DFT results

- TiSiC<sub>2</sub> (P3m1, trigonal), P3m1 order with 38% unlike pairs: revPBE hole effective mass (harmonic mean over directions) 0.645 m₀